First-principles data

Crystal  Symmetry  Method  Heat of formation [eV per atom]
MgBeGe₂P₄  I4̄  r2SCAN  -0.3